Simulation summary

Li2SrS2 (space group P-3m1, trigonal) / PBEsol (remark: without LO-TO splitting) / highest-frequency Γ mode without LO–TO splitting 391 cm⁻¹
ordered ZnSe0.25Te0.75 (space group Amm2, orthorhombic) / PBEsol (remark: without LO-TO splitting) / highest-frequency Γ mode without LO–TO splitting 196 cm⁻¹
aluminum monoxycarbide (Al2CO) (space group P-4m2, tetragonal) / PBEsol (remark: without LO-TO splitting) / highest-frequency Γ mode without LO–TO splitting 803 cm⁻¹
ordered Ga0.2Al0.8N (space group Immm, orthorhombic) / PBEsol (remark: without LO-TO splitting) / highest-frequency Γ mode without LO–TO splitting 770 cm⁻¹